Computed values

[LAK on r2SCAN geometries] amorphous mixed oxide of indium, gallium and zinc in the atomic proportions 3:2:1, O atom (bonded to 1 In and 2 Ga; 3.90 Å from the defect) at an O vacancy (charge +2; the missing O was bonded to 2 In, 1 Ga and 1 Zn; nearest metals In at 2.3 Å, In at 2.3 Å, Ga at 2.3 Å, Zn at 2.4 Å and Ga at 3.6 Å) (remark: such values missed their lab check; a learned potential made the glass; includes a lasting rearrangement of the glass): ¹⁷O QCC (C_Q) = 4.30 MHz
[LAK on r2SCAN geometries] amorphous oxide of In and Ga in the atomic ratio 3:1, O atom (bonded to 4 In; 3.43 Å from the defect) at two interstitial H from a split H2 (charge 0; as one H on metal and a hydroxyl; the metals nearest to either H are In at 1.9 Å, In at 2.4 Å, Ga at 2.4 Å, In at 2.5 Å and In at 2.9 Å) (remark: such values missed their lab check; a learned potential made the glass): ¹⁷O QCC (C_Q) = -2.95 MHz
[r2SCAN meta-GGA] amorphous oxide of Ga and Zn in the atomic ratio 2:1, O atom (bonded to 2 Ga and 1 Zn; 3.58 Å from the defect) at an O vacancy (charge 0; the missing O was bonded to 2 Ga and 1 Zn; nearest metals Ga at 1.5 Å, Ga at 1.6 Å, Zn at 3.3 Å, Ga at 3.3 Å and Ga at 3.5 Å) (remark: such values missed their lab check; a learned potential made the glass): ¹⁷O QCC (C_Q) = 5.63 MHz, quadrupolar asymmetry = 0.79
[HSE06 on r2SCAN geometries] amorphous mixed oxide of indium, gallium and zinc in the atomic proportions 3:1:2, O atom (bonded to 3 In and 1 Ga; 2.98 Å from the defect) at interstitial H (charge -1; as a hydroxyl; nearest metals Ga at 2.3 Å, Zn at 2.6 Å, In at 2.7 Å, Ga at 2.8 Å and In at 2.8 Å) (remark: such values missed their lab check; a learned potential made the glass; it may ionize in a larger cell; metals trap two of the electrons, and in HSE06 such forms are almost never as stable as charge +1): ¹⁷O QCC (C_Q) = 3.85 MHz
[r2SCAN meta-GGA] amorphous oxide of In and Ga in the atomic ratio 1:1, O atom (bonded to 3 Ga; 3.17 Å from the defect) at an O vacancy (charge 0; the missing O was bonded to 3 In and 1 Ga; nearest metals Ga at 1.5 Å, In at 2.0 Å, In at 2.4 Å, In at 2.5 Å and Ga at 3.5 Å) (remark: such values missed their lab check; a learned potential made the glass): ¹⁷O QCC (C_Q) = 3.98 MHz, quadrupolar asymmetry = 0.65
[LAK on r2SCAN geometries] amorphous mixed oxide of indium, gallium and zinc in the atomic proportions 10:1:1, O atom (bonded to 2 In, 1 Ga and 1 Zn; 3.33 Å from the defect) at an O vacancy (charge 0; the missing O was bonded to 2 Ga and 1 Zn; nearest metals Ga at 1.5 Å, Ga at 1.7 Å, Zn at 2.1 Å, Ga at 3.2 Å and In at 3.5 Å) (remark: such values missed their lab check; a learned potential made the glass; it may ionize in a larger cell): ¹⁷O QCC (C_Q) = 3.78 MHz
[r2SCAN meta-GGA] amorphous mixed oxide of indium, gallium and zinc in the atomic proportions 1:1:2, O atom (bonded to 1 In and 3 Zn; 2.98 Å from the defect) at an O vacancy holding two H (charge +2; as one H on metal and a hydroxyl; the missing O was bonded to 1 Ga and 2 Zn; nearest metals Ga at 1.9 Å, Zn at 2.0 Å, Zn at 2.5 Å, Ga at 3.3 Å and Zn at 3.4 Å) (remark: such values missed their lab check; a learned potential made the glass; the sign means little, as η is near 1): ¹⁷O QCC (C_Q) = -2.08 MHz, quadrupolar asymmetry = 0.92
[HSE06 on r2SCAN geometries] amorphous In-Ga oxide (In:Ga = 1:5), O atom (bonded to 3 Ga at 1.86 to 2.18 Å), defect-free, quenched sample 3 (remark: such values missed their lab check; a learned potential made the glass): ¹⁷O QCC (C_Q) = 5.77 MHz
[LAK on r2SCAN geometries] amorphous In-Zn oxide (In:Zn = 1:1), O atom (bonded to 1 In and 3 Zn; 3.63 Å from the defect) at interstitial H (charge -1; as a hydroxyl; nearest metals Zn at 2.5 Å, Zn at 2.6 Å, Zn at 2.7 Å, In at 2.9 Å and Zn at 3.2 Å) (remark: such values missed their lab check; a learned potential made the glass; it may ionize in a larger cell; metals trap two of the electrons, and in HSE06 such forms are almost never as stable as charge +1): ¹⁷O QCC (C_Q) = 3.14 MHz
[r2SCAN meta-GGA] amorphous mixed oxide of indium, gallium and zinc in the atomic proportions 5:1:6, O atom (bonded to 1 In and 3 Zn; 3.37 Å from the defect) at an O vacancy holding one H (charge -1; as H on metal; the missing O was bonded to 3 In and 1 Zn; nearest metals Zn at 1.7 Å, In at 1.9 Å, In at 2.7 Å, Zn at 3.1 Å and In at 3.2 Å) (remark: such values missed their lab check; a learned potential made the glass; metals trap two of the electrons, and in HSE06 such forms are almost never as stable as charge +1): ¹⁷O QCC (C_Q) = -1.87 MHz, quadrupolar asymmetry = 0.82
[r2SCAN meta-GGA] amorphous mixed oxide of indium, gallium and zinc in the atomic proportions 1:4:1, O atom (bonded to 2 Ga and 2 Zn at 1.89 to 2.20 Å), defect-free, melt-quenched sample 8 (remark: such values missed their lab check; a learned potential made the glass): ¹⁷O QCC (C_Q) = -1.59 MHz, quadrupolar asymmetry = 0.23
[HSE06 on r2SCAN geometries] amorphous mixed oxide of indium, gallium and zinc in the atomic proportions 2:1:2, O atom (neighbours Ga at 1.84 Å (which has 4 O), Zn at 2.02 Å (5 O), Zn at 2.04 Å (4 O); 2.44 Å from the defect) at interstitial H (charge -1; as H on metal; nearest metals Zn at 1.7 Å, Ga at 2.0 Å, Zn at 2.0 Å, Ga at 3.1 Å and Zn at 3.2 Å) (remark: such values missed their lab check; a learned potential made the glass; usually not the lowest form at this charge): ¹⁷O QCC (C_Q) = 4.95 MHz, quadrupolar asymmetry = 0.07
[r2SCAN meta-GGA] amorphous Ga-Zn oxide (Ga:Zn = 5:1), O atom (bonded to 3 Ga; 3.08 Å from the defect) at an O vacancy (charge +2; the missing O was bonded to 3 Ga; nearest metals Ga at 1.6 Å, Ga at 2.2 Å, Ga at 2.6 Å, Ga at 3.3 Å and Ga at 3.4 Å) (remark: such values missed their lab check; a learned potential made the glass; includes a lasting rearrangement of the glass): ¹⁷O QCC (C_Q) = 4.91 MHz, quadrupolar asymmetry = 0.60
[HSE06 on r2SCAN geometries] amorphous oxide of In and Ga in the atomic ratio 2:1, O atom (bonded to 2 In and 1 Ga; 2.77 Å from the defect) at interstitial H (charge -1; as H on metal; nearest metals In at 1.8 Å, In at 2.0 Å, In at 3.0 Å, In at 3.4 Å and Ga at 3.5 Å) (remark: such values missed their lab check; a learned potential made the glass; usually not the lowest form at this charge; includes a lasting rearrangement of the glass): ¹⁷O QCC (C_Q) = 4.78 MHz
[HSE06 on r2SCAN geometries] amorphous In-Ga-Zn oxide (In:Ga:Zn = 2:3:1), O atom (bonded to 2 In and 1 Ga; 3.88 Å from the defect) at interstitial H (charge +1; as a hydroxyl; nearest metals Ga at 2.4 Å, In at 2.5 Å, Ga at 2.5 Å, Ga at 2.8 Å and Ga at 3.0 Å) (remark: such values missed their lab check; a learned potential made the glass; includes a lasting rearrangement of the glass): ¹⁷O QCC (C_Q) = 4.91 MHz
[r2SCAN meta-GGA] amorphous In-Ga-Zn oxide (In:Ga:Zn = 5:1:3), O atom (bonded to 3 In; 3.25 Å from the defect) at interstitial H (charge +1; as a hydroxyl; nearest metals In at 2.5 Å, Ga at 2.5 Å, Zn at 2.9 Å, In at 2.9 Å and In at 3.1 Å) (remark: such values missed their lab check; a learned potential made the glass; includes a lasting rearrangement of the glass): ¹⁷O QCC (C_Q) = 4.41 MHz, quadrupolar asymmetry = 0.32
[r2SCAN meta-GGA] InGaZnO4 in the amorphous state, O atom (bonded to 3 In; to 3 In and 1 Zn without the defect; 2.94 Å from the defect) at an O vacancy with one H 2.7 Å away (charge -1; as H on metal; the missing O was bonded to 1 In and 2 Zn; the metals nearest to the vacant site are Zn at 1.2 Å, Zn at 1.8 Å, In at 2.3 Å, Ga at 2.9 Å and Ga at 2.9 Å) (remark: such values missed their lab check; a learned potential made the glass; metals trap two of the electrons, and in HSE06 such forms are almost never as stable as charge +1): ¹⁷O QCC (C_Q) = 5.05 MHz, quadrupolar asymmetry = 0.69
[r2SCAN meta-GGA] amorphous oxide of In and Zn in the atomic ratio 5:1, O atom (bonded to 3 In; 3.13 Å from the defect) at an O vacancy holding one H (charge -1; as H on metal; the missing O was bonded to 3 In; nearest metals In at 1.9 Å, In at 2.0 Å, In at 3.4 Å, In at 3.5 Å and Zn at 3.5 Å) (remark: such values missed their lab check; a learned potential made the glass; it may ionize in a larger cell; metals trap two of the electrons, and in HSE06 such forms are almost never as stable as charge +1): ¹⁷O QCC (C_Q) = 5.08 MHz, quadrupolar asymmetry = 0.54
[HSE06 on r2SCAN geometries] amorphous oxide of Ga and Zn in the atomic ratio 1:1, O atom (bonded to 1 Ga and 2 Zn; 2.83 Å from the defect) at an O vacancy holding one H (charge +1; as H on metal; the missing O was bonded to 2 Ga and 1 Zn; nearest metals Ga at 1.8 Å, Ga at 1.9 Å, Zn at 2.6 Å, Zn at 2.9 Å and Ga at 3.3 Å) (remark: such values missed their lab check; a learned potential made the glass; the sign means little, as η is near 1): ¹⁷O QCC (C_Q) = 4.17 MHz
[HSE06 on r2SCAN geometries] amorphous oxide of In and Ga in the atomic ratio 1:2, O atom (bonded to 2 In and 2 Ga at 1.86 to 2.26 Å), defect-free, melt-quenched sample 4 (remark: such values missed their lab check; a learned potential made the glass): ¹⁷O QCC (C_Q) = 3.12 MHz
[HSE06 on r2SCAN geometries] Ga2O3 in the amorphous state, O atom (bonded to 3 Ga; 2.45 Å from the defect) at an O vacancy (charge 0; the missing O was bonded to 3 Ga; nearest metals Ga at 1.4 Å, Ga at 1.7 Å, Ga at 2.5 Å, Ga at 3.3 Å and Ga at 3.4 Å) (remark: such values missed their lab check; a learned potential made the glass): ¹⁷O QCC (C_Q) = 6.42 MHz
[HSE06 on r2SCAN geometries] amorphous In-Ga-Zn oxide (In:Ga:Zn = 1:3:2), O atom (bonded to 2 Ga and 1 Zn; 4.00 Å from the defect) at interstitial H (charge +1; as a hydroxyl; nearest metals Ga at 2.3 Å, Ga at 2.4 Å, Zn at 2.5 Å, Zn at 2.9 Å and Ga at 3.1 Å) (remark: such values missed their lab check; a learned potential made the glass; includes a lasting rearrangement of the glass): ¹⁷O QCC (C_Q) = 5.73 MHz
[r2SCAN meta-GGA] amorphous In-Zn oxide (In:Zn = 2:1), O atom (bonded to 1 In and 2 Zn; to 2 In and 2 Zn without the defect; 2.64 Å from the defect) at an O vacancy holding one H (charge +1; as H on metal; the missing O was bonded to 3 In and 1 Zn; nearest metals In at 2.1 Å, Zn at 2.4 Å, In at 2.6 Å, In at 2.7 Å and In at 3.0 Å) (remark: such values missed their lab check; a learned potential made the glass; includes a lasting rearrangement of the glass): ¹⁷O QCC (C_Q) = 3.44 MHz, quadrupolar asymmetry = 0.21
[r2SCAN meta-GGA] amorphous mixed oxide of indium, gallium and zinc in the atomic proportions 3:1:1, O atom (bonded to 1 In, 1 Ga and 1 Zn; 1.65 Å from the defect) at interstitial H (charge +1; as a hydroxyl; nearest metals Zn at 2.2 Å, In at 2.4 Å, In at 2.6 Å, Ga at 2.6 Å and In at 2.9 Å) (remark: such values missed their lab check; a learned potential made the glass): ¹⁷O QCC (C_Q) = -4.41 MHz, quadrupolar asymmetry = 0.77